DFT results

| Formula | System | Functional | Remark | Result |
|---|---|---|---|---|
| (101)-oriented alpha-cristobalite SiO2 with 4.9 Q3 Si-OH surface sites per nm² | band of the Si-O stretch of OH bonded to Si (mixed with the bend of OH bonded to Si; motion of the slab's own bonds; 5 modes per cell) at the reacting site before the step O-SiMe3* + SiCl4 → O-SiCl3* + SiMe3Cl (earlier: SiMe3(NMe2) binds at O-H and loses NMe2 as HNMe2), 1.6 nm² cell | r²SCAN+rVV10 | such values missed their lab check in r2SCAN+rVV10 | intensity-weighted average harmonic wavenumber 920 cm^-1; harmonic vibrational frequency upon H-to-D isotopic substitution 902 cm^-1 |
| hydroxylated monoclinic HfO2(001) slab carrying 7.6 bridging OH groups per square nanometer | band of the Mo-Cl stretch of Cl bonded to Mo (one mode per cell) at the reacting site before the step O-H* + O-MoO2Cl* → (O)2MoO2* + HCl (earlier: MoO2Cl2 binds at O-H and loses Cl as HCl), 1.1 nm² cell | rev-vdW-DF2 | such values missed their lab check in r2SCAN+rVV10; less sure, as it couples to atoms that were held | ν̃_harm 312 cm^-1 |
| amorphous InGaZnO4 with a surface OH density of 6.9 nm⁻² | band of the bend of OH bonded to Si (one mode per cell) at the reacting site after the step O-Si(SiCl3)Cl2* + H2O → O-Si(SiCl3)Cl(OH)* + HCl (earlier: Si2Cl6 binds at O-H and loses Cl as HCl; SiCl3 = trichlorosilyl), 1.2 nm² cell | rev-vdW-DF2 | such values missed their lab check in r2SCAN+rVV10; one small patch, and a learned potential made the glass; the product may have lower forms | ν̃_harm 1127 cm^-1 |
| otherwise H-covered Si(001)-2×1 | band of the bend of SiH bonded to Ge and two Si (2 modes per cell) at the reacting site after the step Ge2H6(g) → Ge2H5* + H* (at the two atoms of one dimer (bare Si and bare Ge)), 2.4 nm² cell | rev-vdW-DF2 | the product may have lower forms | intensity-weighted average harmonic wavenumber 598 cm^-1 |
| β-Si3N4(0001) with 6.0 NH2 and 6.0 NH per nm² | loss peak (mostly the bend of NH bonded to two Si) in the infrared difference spectrum (after less before, reacting groups only, field normal to the surface, 20 cm-1 line width) of the step N-H* + HfBr4 → N-HfBr3* + HBr, 1.5 nm² cell | r²SCAN+rVV10 | such values missed their lab check in r2SCAN+rVV10; the product may have lower forms | ν̃_harm 1230 cm^-1 |